{"compound": "CF3COOH adsorbed on the clean α-MoO3(010) surface", "system": "not dissociated, surface concentration 0.77E14 cm-2", "method": "ωB97M-V//r²SCAN+rVV10", "remark": "not checked against measurements", "adsorption energy (negative if bound) [eV]": -0.49}
{"compound": "MoSi2", "space_group": "I4/mmm", "system": "randomly distributed H interstitials, 3.2 for every 100 atomic sites of the perfect crystal", "method": "DFT (PBEsol)", "shortest distance from H to the nearest H [Å]": 2.24, "shortest distance from H to the nearest Mo [Å]": 1.84, "shortest distance from H to the nearest Si [Å]": 1.78, "shortest distance from Mo to the nearest Mo [Å]": 3.18, "shortest distance from Mo to the nearest Si [Å]": 2.47, "shortest distance from Si to the nearest Si [Å]": 2.47}
{"compound": "diamond cubic Si", "space_group": "Fd-3m", "system": "Ge interstitial defect, charge +1, spin 1/2, about C3v symmetry, nucleus: Si with 4 Si at 2.36 Å, 6.75 Å from the atom with the most spin", "method": "hybrid DFT (HSE06)", "remark": "this charge is never the stable one; probably depends on the cell's size", "net spin on the atom (in its Voronoi cell) [electrons]": 0.005, "net s spin on the atom (in its PAW sphere) [electrons]": 0.001, "net p spin on the atom (in its PAW sphere) [electrons]": 0.001}
{"compound": "gaseous ZnEt(OH)", "system": "name: ethyl(hydroxo)zinc", "method": "PBE0-D3(BJ)//ωB97X-D3(BJ)", "remark": "not checked against measurements; the ion is at best metastable", "adiabatic electron affinity [eV]": -0.13, "anion vertical detachment energy [eV]": 0.44}